Q: What does r²SCAN give for MgHf2N3 in Pnma?
A: The ρ × λ (worst axis) is 23.9 ×10⁻¹⁶ Ω m².

Task: estimate the r²SCAN result for CaNiZn in P63/mmc.
Answer: ρ × λ (worst axis) 20.8 ×10⁻¹⁶ Ω m²

Q: What does r²SCAN give for CaZrRh2 in P4/mmm?
A: The ρ × λ (worst axis) is 22.9 ×10⁻¹⁶ Ω m².

Task: estimate the r²SCAN result for La3YS4 in Cmmm.
Answer: ρ × λ (worst axis) 13.2 ×10⁻¹⁶ Ω m²